First-principles data

AgCuZn4 (C2/m) by PET-OMAD-S (machine-learned potential) (remark: doubtful: it relaxed to a cell whose proportions differ from the given one's by over 8%) → lowest zone-center optical phonon frequency (negative if imaginary) 90.85 cm^-1
Pb5S2SeTe2 (I4mm) by PET-MAD-S 1.6 (machine-learned potential) → lowest zone-center optical phonon frequency (negative if imaginary) -79.14 cm^-1